{"formula": "Zn4STe3", "sg": "I-42m", "case": "(100) surface, 8.8 Å film", "xc": "DFT-HSE06", "E_vac − E_VBM [eV]": 4.95}
{"formula": "monoclinic Pt4HfS4Se6", "sg": "C2/m, #12", "case": "2D form, 2 layers", "xc": "rVV10", "E_vac − E_VBM [eV]": 5.49}